At the PET-OMAD-S (machine-learned potential) level, InGaN2 (R3m) (-1% biaxial strain in the (0001) plane) shows a cell volume per atom of 13.2 A^3/atom.
According to HSE06, Si6GeC5 (P31m) (+1.5% shear strain between [1-100] and [0001]) has an average distance from each atom to its closest neighbor of 1.932 Å, a minimum distance from Si to its nearest neighbors of 1.868 Å and a maximum first-shell Si–neighbour separation r_max of 1.969 Å.
According to r2SCAN+SOC, VNb5N3 (Cm, monoclinic) has a cell volume per atom of 13.0 A^3/atom.
At the PET-OMat-S (machine-learned potential) level, Pt3Ni2Au (P4/mmm, tetragonal) shows a frequency of the lowest Γ-point optical mode (negative values denote imaginary frequencies) of 53.15 cm^-1.
According to vdW-DF2, In2Al2NP3 (Amm2, orthorhombic) (under biaxial strain of -4.5% in the (001) plane) has a strain energy of 32.07 meV/atom and an average of the two in-plane principal stresses (tension taken as positive) of -5.385 GPa.
According to PBEsol, NaInGeO4 (I-4) has a frequency of the lowest Γ-point optical mode (negative values denote imaginary frequencies) of 129.9 cm^-1, an average electronic part of the relative permittivity of 3.135, a directionally averaged long-wavelength refractive index of 1.770 and a signed birefringence (n_ε − n_ω) of 0.075.
According to PET-OMat-S (machine-learned potential), vacancy-ordered double perovskite Cs2HfCl6 has a cell volume per atom of 34.5 A^3/atom.
At the r²SCAN level, Sr2SbBr (R-3m, rhombohedral) shows a cell volume per atom of 37.1 A^3/atom.
According to r2SCAN+D4+SOC, InGa2Al2As5 (R3m, rhombohedral) (remark: doubtful: it includes the strain energy of another functional's geometry) has a formation energy from the elements of -0.48 eV/atom.
At the LDA level, SrGaP (P4/nmm, tetragonal) shows a formation energy from the elements of -0.74 eV/atom.
At the r²SCAN level, AlSiCN (P3m1, trigonal) (-1.6% [11-20] uniaxial strain) shows a mean transverse strain ε_trans of 0.287 %.
At the AM05 level, Ag2CdGeS2TeSe (P1) (remark: doubtful: it includes the strain energy of another functional's geometry) shows a formation energy from the elements of -0.22 eV/atom.